Computed values

formula	symmetry	case	experimental value	functional	calculated largest gap near E<sub>F</sub> [eV]	calculated energy gap between occupied and unoccupied states [eV]
Ca2PtO4	Cmmm	neutral O vacancy (5-fold site), 28-atom cell	-	HISS	3.481	3.481
Hf3TiS7Se	Cm	Bi substituting for Hf (next to 4 S and 2 Se), 1 in 9	-	HSE06+D3(BJ)	1.259	0.000
stannite-type CdCu<sub>2</sub>GeTe<sub>4</sub>	-	-	-	r2SCAN-L	0.478	0.085
Nowotny–Juza lithium zinc arsenide	-	-	band gap 1.51 eV	MGGAC	1.786	1.786
Sb6SSe3Te5	P1	neutral Te interstitial, 30-atom cell	-	HSE06+D3(BJ)	0.622	0.622
HfS<sub>6</sub>SnTi	P3m1, No. 156	-	-	optB88-vdW	0.469	0.469
stannite CdCu<sub>2</sub>SnTe<sub>4</sub>	-	substitutional Ca impurity at the Cu site, 1 in 8	-	DFT (PBEsol)	0.351	0.000
AlN<sub>2</sub>Y	P-4m2, No. 115	neutral Al-on-Y antisite defect, 32-atom cell	-	DD-RSH-CAM	2.798	2.798